| Formula | Symmetry | Case | Functional | Remark | Formation enthalpy [eV atom⁻¹] | expt. |
|---|---|---|---|---|---|---|
| ZrVN2 | P4/mmm, #123 | - | GGA-PBE | doubtful: it includes the strain energy of another functional's geometry | -1.23 | - |
| LuCrAsS | P4/nmm, #129 | - | PET-OMat-S (machine-learned potential) | doubtful: it relaxed to a cell whose proportions differ from the given one's by over 8% | -0.85 | - |
| Eu2Cu3Ga5 | P-4m2, #115 | - | PBE+U | - | -0.34 | - |
| Sn3HgSe4 | R-3m | - | DFT-LDA | doubtful: it includes the strain energy of another functional's geometry | -0.35 | - |
| In2AlSbAs2 | I-4m2 | - | PET-MAD-S 1.6 (machine-learned potential) | - | -0.37 | - |
| CuAgCl2 | P-4m2, #115 | - | GGA-PBE | doubtful: it includes the strain energy of another functional's geometry | -0.42 | - |
| SrGe6N8 | Imm2, #44 | - | AM05 | doubtful: it includes the strain energy of another functional's geometry | -0.24 | - |
| YSc2Ga2N5 | R-3m | - | r²SCAN | - | -1.26 | - |
| Sr2ScTaO6 | C2/m | - | GGA-PBEsol | doubtful: it includes the strain energy of another functional's geometry | -3.27 | - |
| Sc2I3Br3 | R3 | - | r2SCAN+D3(BJ) | doubtful: it includes the strain energy of another functional's geometry | -1.94 | - |
| CePtGa3 | I-4m2 | - | SevenNet-l3i5 (machine-learned potential) | - | -0.69 | - |
| Zr2TiS6 | P-3m1, #164 | - | MACE-MPA-0 (machine-learned potential) | - | -1.21 | - |
| Pb6Hg2S3Se5 | Pm, #6 | - | PET-OMAD-S (machine-learned potential) | - | -0.43 | - |
| CrMoN2 | Cm | - | GGA-PBEsol | - | -0.21 | - |
| TiMo3CN3 | P3m1 | - | DFT-LDA | - | -1.00 | - |
| In2Al3NAs4 | Cm | - | MACE-MPA-0 (machine-learned potential) | - | -0.34 | - |
| Mo4S7Se | Cm, #8 | - | r2SCAN+D3(BJ) | - | -1.02 | - |
| ScBiFe2O6 | R3, #146 | FM ordering | r²SCAN | doubtful: it includes the strain energy of another functional's geometry | -1.96 | - |
| CdSn3O4 | Pmm2, #25 | - | r2SCAN+D3(BJ) | - | -1.31 | - |
| CdGeP2 | R3m, #160 | - | GGA-PBEsol | - | 0.04 | CdGeP2 (I-42d): formation enthalpy = -97.2 kJ/mol |
| Ta2Co | I4/mcm, #140 | - | revTPSS | doubtful: it includes the strain energy of another functional's geometry | -0.24 | - |
| PtNiAl3 | P3m1, #156 | - | GGA-PBEsol | - | -0.78 | - |
| GaAsP2Te6 | R3 | - | vdW-DF-cx | - | 0.09 | - |
| RuNi2Si6 | P-3m1 | - | GGA-PBE | - | -0.34 | - |
| Sc3GaC | Pm-3m | - | SCAN | - | -0.80 | - |
| Hf3Zr2N5 | R-3m | - | revPBE | doubtful: it includes the strain energy of another functional's geometry | -1.57 | - |
| YNbCu2Si4 | P4mm | - | DFT-LDA | doubtful: it includes the strain energy of another functional's geometry | -0.48 | - |
| Cd6S3Te2Se | P31m | - | revPBE+D3 | - | -0.58 | - |
| TiInN2 | C2/m, #12 | - | MACE-MPA-0 (machine-learned potential) | - | -0.55 | - |
| ScCo3C | Pm-3m, #221 | - | GGA-PBE | - | -0.29 | - |
| TiMoCN | Cm, #8 | - | GGA-PBEsol | - | -0.65 | - |
| InGaSe2 | P-6m2, #187 | - | DFT-LDA | doubtful: it includes the strain energy of another functional's geometry | -0.49 | - |